Computed values

r2SCAN predicts that Ba3 F2 N2 Sr1 (R3m) has a K0 of 54 GPa. r2SCAN predicts that Heusler Ru2FeSi has a density of 9.38 g cm⁻³, a formation energy ΔEcp relative to the most competing phases of -75 meV per atom, an E_coh per atom of 5.94 eV per atom and a DOS at the Fermi level of 0.51 per eV per atom. HSE06 gives Ca3SiBr2 (Immm) a theoretical band gap of 0.72 eV. r2SCAN+rVV10 gives TmNiGe3 (Cmmm) an enthalpy of formation of -0.61 eV per atom. r2SCAN+rVV10 predicts that Hf1 Sb1 Te1 (Immm) has a mean atomic volume of 25.1 Å³ per atom. r2SCAN predicts that the Y-Zr-Fe compound YZrFe4 (F-43m) has a density of 7.09 g cm⁻³, a formation energy ΔEcp relative to the most competing phases of 34 meV per atom, an E_coh per atom of 4.82 eV per atom and a DOS at the Fermi level of 0.31 per eV per atom. r2SCAN+rVV10 predicts that TmCoI (thulium cobalt iodide) (P-3m1) has a mean atomic volume of 25.6 Å³ per atom. r2SCAN predicts that the (110) surface of SrCa2Ti2O7 (strontium calcium titanium oxide) (I4/mmm) has a surface energy σ of 1.09 J m-2.